First-principles data

* wurtzite ZnO (P63mc), S on O's site, charge +1, spin 1/2, about C1 symmetry, nucleus: Zn with 3 O at 1.93 to 1.94 Å and 1 S at 2.28 Å, 2.28 Å from the atom with the most spin, the lower in isotropic coupling's size of 2 such: r2SCAN on HSE06 geometries (remark: this charge is never the stable one; not fully relaxed; probably depends on the cell's size; sensitive to the k-mesh; the isotropic part lacks core polarization) isotropic hyperfine coupling constant of ⁶⁷Zn -9.23 MHz, b(⁶⁷Zn) (hyperfine convention A∥ = a + 2b) 1.73 MHz